## Ti3Sn2V(PO4)6 (R3)
r²SCAN+U shifted to the HSE06 gap results
refractive index at 589 nm (across c): 1.89
refractive index at 589 nm (along c): 1.67

## Ca2Pd3O8 (C2/m)
r²SCAN shifted to the HSE06 gap results
refractive index at 589 nm (perpendicular to the bc plane): 2.40
refractive index at 589 nm (along c): 2.63
refractive index at 589 nm (along b): 2.65